formula	symmetry	system	method	remark	result
rock-salt PbTe	-	+1.5% equibiaxial strain in (001), other strain components zero	GFN1-xTB (tight binding)	-	energy relative to the unstrained cell 12.48 meV/atom; mean in-plane stress, positive in tension 4.227 GPa
zinc-blende ZnS	#216	(001)-plane biaxial strain: +1%	PBE	-	energy relative to the unstrained cell 0.886 meV/atom; mean in-plane stress, positive in tension 0.863 GPa
GaBAs2	R3m	-2.25% biaxial strain in the (0001) plane	revPBE	-	energy relative to the unstrained cell 11.41 meV/atom; mean in-plane stress, positive in tension -4.373 GPa
β-Li3Sb	-	(001)-plane biaxial strain: +1.6%	CHGNet 0.3.0 (machine-learned potential)	-	energy relative to the unstrained cell -0.885 meV/atom; mean in-plane stress, positive in tension -0.330 GPa
rutile SnO2	P42/mnm	+1% uniaxial strain along [001], other dimensions held	AM05	-	energy relative to the unstrained cell 1.446 meV/atom; uniaxial stress, positive in tension 3.646 GPa
rhombohedral Sb	#166	+2% equibiaxial strain in (0001), other strain components zero	PBE	-	energy relative to the unstrained cell 8.778 meV/atom; mean in-plane stress, positive in tension 2.080 GPa
wurtzite AlN	P63mc	-1% biaxial strain in the (0001) plane	PET-OMat-S (machine-learned potential)	-	energy relative to the unstrained cell 3.123 meV/atom; mean in-plane stress, positive in tension -4.773 GPa
rock-salt NaBr	-	-1% strain applied along the [001] axis	r²SCAN	-	energy relative to the unstrained cell 0.408 meV/atom; uniaxial stress, positive in tension -0.451 GPa
tetragonal As1 B2 N1	#115	(001)-plane biaxial strain: +1%	GFN1-xTB (tight binding)	-	energy relative to the unstrained cell 2.558 meV/atom; mean in-plane stress, positive in tension 4.218 GPa
tetragonal BaO2	#139	+2.4% equibiaxial strain in (001), other strain components zero	SevenNet-0 (machine-learned potential)	-	energy relative to the unstrained cell 10.34 meV/atom; mean in-plane stress, positive in tension 3.694 GPa
rock-salt ZrC	Fm-3m	+3.38% shear strain between [110] and [001]	CHGNet 0.3.0 (machine-learned potential)	-	energy relative to the unstrained cell 4.217 meV/atom; shear stress 2.787 GPa
zinc-blende BeSe	F-43m	-1.5% biaxial strain in the (001) plane	PET-MAD-S 1.6 (machine-learned potential)	-	energy relative to the unstrained cell 3.393 meV/atom; mean in-plane stress, positive in tension -2.183 GPa
delta-Al3Ni2	#164	uniaxial [0001] strain of +3%, laterally clamped	EAM (force field)	-	energy relative to the unstrained cell 5.140 meV/atom; uniaxial stress, positive in tension 3.384 GPa
alpha-Pt2Si	-	(001)-plane biaxial strain: +3%	PET-MAD-S 1.6 (machine-learned potential)	doubtful	energy relative to the unstrained cell 18.56 meV/atom; mean in-plane stress, positive in tension 7.280 GPa
rock-salt PbSe	Fm-3m	-1.6% biaxial strain in the (001) plane	GFN1-xTB (tight binding)	-	energy relative to the unstrained cell 12.50 meV/atom; mean in-plane stress, positive in tension -5.021 GPa
rhombohedral As2 K4 Zn1	#166	(0001)-plane biaxial strain: -1%	PET-MAD-S 1.6 (machine-learned potential)	-	energy relative to the unstrained cell 0.912 meV/atom; mean in-plane stress, positive in tension -0.399 GPa